Simulation summary

We ran DFT-PBEsol on SbPS$_{4}$ (I$\bar{4}$, no. 82) (remark: doubtful) and found that its mean electronic relative permittivity is 12.58 and its long-wavelength refractive index (mean over directions) is 3.547.
When TiPtAl$_{2}$ (P3m1, no. 156) is calculated with DFT-r2SCAN, the volume is 15.7 Å³/atom.
When hcp Mg (+1% equibiaxial strain in (0001)) is calculated with DFT-PBE, the density of states within about 0.2 eV of the Fermi level is 0.428 states/eV per atom, the Drude plasma energy (mean over directions) is 7.843 eV, the Drude plasma energy (in the basal plane) is 7.664 eV, the Drude plasma energy (along c) is 8.188 eV, the resistivity times mean free path, ρλ (mean over directions) is 9.476 10⁻¹⁶ Ω m² and the resistivity times mean free path, ρλ (in the basal plane) is 9.755 10⁻¹⁶ Ω m².
When wurtzite BeTe (P63mc) is calculated with DFT-PBEsol, the hole mass (harmonic mean over directions) is 0.348 m_e, the shear modulus (Hill average) is 40.93 GPa, the Young's modulus (Hill average) is 100.3 GPa, the elastic constant C11 is 120.4 GPa and the elastic constant C12 is 35.92 GPa.
When D022 VAl3 (I4/mmm) (at 6 GPa) is calculated with DFT-PBEsol, the volume is 13.8 Å³/atom.
Experiment gives unstrained Ag (Fm-3m) a resistivity of 1.59 μΩ cm (bulk). When Ag (Fm-3m) (+1.5% biaxial strain in the (001) plane) is calculated with DFT-r2SCAN (remark: doubtful: the k-mesh, or the interpolation on it, may be too coarse), the phonon-limited resistivity at 300 K is 1.8 μΩ cm.
When Na$_{2}$HgO$_{2}$ (I4/mmm, no. 139) is calculated with PBE+D3(BJ) (remark: doubtful), the hole mass (harmonic mean over directions) is 1.869 m_e.
We ran MACE-MPA-0 (machine-learned potential) on B2 AuZn (uniaxial strain ∥ [111]: +1%) (remark: without LO-TO splitting) and found that its highest zone-center phonon frequency is 127 cm-1.
When Ga$_{2}$AlP$_{2}$Sb (I$\bar{4}$m2, no. 119) is calculated with PET-OMat-S (machine-learned potential), the formation energy is -0.34 eV/atom.
When ordered Ba$_{0.375}$Sr$_{0.625}$ (I4/mmm, no. 139) is calculated with PET-OMAD-S (machine-learned potential), the formation energy is 0.00 eV/atom.
When ZnGeN2 (R-3m) is calculated with DFT-PBEsol, the lattice constant a is 2.954 Å, the lattice constant c is 15.05 Å, the density is 7.268 g/cm³, the mean distance to the nearest neighbour is 2.076 Å, the shortest distance from Ge to its first shell of neighbours is 2.032 Å and the longest distance from Ge to its first shell of neighbours is 2.032 Å.
When NbWC (P4/nmm, no. 129) is calculated with DFT-PBEsol, the density of states within about 0.2 eV of the Fermi level is 0.495 states/eV per atom, the shear modulus (Hill average) is 158.0 GPa, the Young's modulus (Hill average) is 402.2 GPa, the elastic constant C11 is 473.9 GPa, the elastic constant C12 is 197.6 GPa and the elastic constant C13 is 193.3 GPa.